Calculated properties

Sn₄PbTe₅ in I4; PBEsol; shear modulus (Hill average) 29.27 GPa; Young's modulus (Hill average) 72.50 GPa; elastic constant C11 116.0 GPa; elastic constant C12 20.55 GPa; elastic constant C13 2.43 GPa; elastic constant C33 132.8 GPa
ordered V₅In₀.₅Ga₀.₅ in C2/m; MACE-MPA-0 (machine-learned potential); shear modulus (Hill average) 59.12 GPa; Young's modulus (Hill average) 155.9 GPa; highest zone-centre vibration of the computed cell 277.4 cm⁻¹; energy of mixing from V5In and V5Ga in the Cmmm structure 14.01 meV/atom; Poisson's ratio (Hill average) 0.319; longitudinal speed of sound in a polycrystal 5.719 km/s
Pb₄MgTeSe₄ in I4/m; GFN1-xTB (tight binding); shear modulus (Hill average) 38.37 GPa; Young's modulus (Hill average) 98.67 GPa; elastic constant C11 194.2 GPa; elastic constant C12 42.79 GPa; elastic constant C13 -3.57 GPa; elastic constant C33 231.6 GPa
Pt₃Sn₂S₂ in R-3m; PET-OMat-S (machine-learned potential) (remark: doubtful: the cell is unstable against strain in DFT); shear modulus (Hill average) 12.95 GPa; Young's modulus (Hill average) 36.66 GPa; elastic constant C11 74.89 GPa; elastic constant C12 70.23 GPa; elastic constant C13 59.57 GPa; elastic constant C33 143.0 GPa
MgSe in R3m; PET-OMAD-S (machine-learned potential); shear modulus (Hill average) 10.51 GPa; Young's modulus (Hill average) 29.31 GPa; energy relative to the zinc blende structure -3.52 meV/atom; Poisson's ratio (Hill average) 0.394; longitudinal speed of sound in a polycrystal 4.277 km/s; transverse speed of sound in a polycrystal 1.791 km/s
PbCd₄TeSe₄ in Cm; PET-MAD-S 1.6+D3(BJ) (machine-learned potential); shear modulus (Hill average) 7.65 GPa; Young's modulus (Hill average) 20.98 GPa; highest zone-centre vibration of the computed cell 199.9 cm⁻¹; energy of mixing from PbCd4Te5 and PbCd4Se5 in the Imm2 structure -1.385 meV/atom; Poisson's ratio (Hill average) 0.371; longitudinal speed of sound in a polycrystal 2.506 km/s
Sr₃ZnN₂O in P4/mmm; MACE-MPA-0+D3(BJ) (machine-learned potential); shear modulus (Hill average) 36.88 GPa; Young's modulus (Hill average) 94.56 GPa; elastic constant C11 124.8 GPa; elastic constant C12 38.59 GPa; elastic constant C13 36.91 GPa; elastic constant C33 184.9 GPa
CrAl4 in Im-3m; PBEsol; shear modulus (Hill average) 69.31 GPa; Young's modulus (Hill average) 166.7 GPa; elastic constant C11 201.7 GPa; elastic constant C12 39.42 GPa; elastic constant C44 62.37 GPa; highest zone-centre vibration of the computed cell 423.4 cm⁻¹
Ag2HgGeTe4 in I-4; MACE-MPA-0 (machine-learned potential); shear modulus (Hill average) 11.13 GPa; Young's modulus (Hill average) 30.01 GPa; elastic constant C11 43.74 GPa; elastic constant C12 28.49 GPa; elastic constant C13 28.78 GPa; elastic constant C33 38.70 GPa
CdHgZn₃Se₅ in R3m; PBEsol; shear modulus (Hill average) 21.08 GPa; Young's modulus (Hill average) 56.38 GPa; elastic constant C11 84.42 GPa; elastic constant C12 44.30 GPa; elastic constant C13 39.46 GPa
Cd₂Zn₄Se₃Te₃ in P3m1; Stillinger-Weber (force field); shear modulus (Hill average) 25.36 GPa; Young's modulus (Hill average) 66.53 GPa; elastic constant C11 97.35 GPa; elastic constant C12 43.58 GPa; elastic constant C13 38.11 GPa; elastic constant C33 95.42 GPa
AgSnSb in F-43m; PBEsol; shear modulus (Hill average) 14.40 GPa; Young's modulus (Hill average) 40.36 GPa; elastic constant C11 99.44 GPa; elastic constant C12 52.15 GPa; elastic constant C44 10.22 GPa; Poisson's ratio (Hill average) 0.401
Cs₂ZrBr₅Cl in Cm; PET-OMAD-S (machine-learned potential); shear modulus (Hill average) 5.57 GPa; Young's modulus (Hill average) 14.36 GPa; highest zone-centre vibration of the computed cell 291.1 cm⁻¹; energy of mixing from Cs2ZrCl6 and Cs2ZrBr6 in the P-3m1 structure 1.563 meV/atom; Poisson's ratio (Hill average) 0.289; longitudinal speed of sound in a polycrystal 2.089 km/s
Al₄AsBi₃ in R3m; SevenNet-l3i5 (machine-learned potential); shear modulus (Hill average) 11.81 GPa; Young's modulus (Hill average) 32.31 GPa; elastic constant C11 51.84 GPa; elastic constant C12 29.79 GPa; elastic constant C13 34.54 GPa; elastic constant C33 73.01 GPa
SrNi₂In₃ in P6/mmm; PET-OMat-S (machine-learned potential); shear modulus (Hill average) 24.89 GPa; Young's modulus (Hill average) 66.36 GPa; elastic constant C11 85.22 GPa; elastic constant C12 43.79 GPa; elastic constant C13 63.89 GPa; elastic constant C33 97.19 GPa
Al5Ge in Cmmm; MACE-MPA-0 (machine-learned potential); shear modulus (Hill average) 19.70 GPa; Young's modulus (Hill average) 54.31 GPa; Poisson's ratio (Hill average) 0.378; longitudinal speed of sound in a polycrystal 5.422 km/s; transverse speed of sound in a polycrystal 2.398 km/s; elastic Debye temperature 314.8 K
Cs₂Te₅ in C2/m; PET-OMAD-S (machine-learned potential); shear modulus (Hill average) 8.21 GPa; Young's modulus (Hill average) 21.20 GPa; Poisson's ratio (Hill average) 0.291; longitudinal speed of sound in a polycrystal 2.272 km/s; transverse speed of sound in a polycrystal 1.233 km/s; elastic Debye temperature 120.0 K
ZnAu₂Al in Cm; PET-OMAD-S (machine-learned potential); shear modulus (Hill average) 26.28 GPa; Young's modulus (Hill average) 73.49 GPa; Poisson's ratio (Hill average) 0.398; longitudinal speed of sound in a polycrystal 3.488 km/s; transverse speed of sound in a polycrystal 1.434 km/s; elastic Debye temperature 192.6 K
RhSi₂ in Fm-3m; PET-OMAD-S (machine-learned potential); shear modulus (Hill average) 35.54 GPa; Young's modulus (Hill average) 99.49 GPa; elastic constant C11 192.0 GPa; elastic constant C12 151.8 GPa; elastic constant C44 52.06 GPa; highest zone-centre vibration of the computed cell 363.6 cm⁻¹
AlSnSeS in Ima2; MACE-MPA-0 (machine-learned potential); shear modulus (Hill average) 19.86 GPa; Young's modulus (Hill average) 50.11 GPa; highest zone-centre vibration of the computed cell 437.7 cm⁻¹; energy of mixing from AlSnS2 and AlSnSe2 in the I4/mcm structure -0.387 meV/atom; Poisson's ratio (Hill average) 0.262; longitudinal speed of sound in a polycrystal 3.812 km/s
Zr₃VO in Pm-3m; PET-OMat-S (machine-learned potential); shear modulus (Hill average) 39.68 GPa; Young's modulus (Hill average) 106.8 GPa; elastic constant C11 159.1 GPa; elastic constant C12 93.07 GPa; elastic constant C44 44.87 GPa; Poisson's ratio (Hill average) 0.345
Ta₂AlW₆Ti₃ in Imm2; EAM (force field); shear modulus (Hill average) 88.51 GPa; Young's modulus (Hill average) 232.2 GPa; highest zone-centre vibration of the computed cell 306.5 cm⁻¹; energy of mixing from TaW2Ti and AlW2Ti in the Imm2 structure 8.515 meV/atom; Poisson's ratio (Hill average) 0.312; longitudinal speed of sound in a polycrystal 4.907 km/s
SrMgZnGa₂ in I-4m2; MACE-MPA-0 (machine-learned potential); shear modulus (Hill average) 25.80 GPa; Young's modulus (Hill average) 64.33 GPa; elastic constant C11 70.92 GPa; elastic constant C12 25.55 GPa; elastic constant C13 31.21 GPa; elastic constant C33 63.63 GPa
Na₃Sr₃Zn₃Bi₂As in Imm2; PET-OMat-S (machine-learned potential); shear modulus (Hill average) 14.39 GPa; Young's modulus (Hill average) 36.71 GPa; highest zone-centre vibration of the computed cell 155.1 cm⁻¹; energy of mixing from NaSrZnBi and NaSrZnAs in the F-43m structure -5.641 meV/atom; Poisson's ratio (Hill average) 0.276; longitudinal speed of sound in a polycrystal 3.075 km/s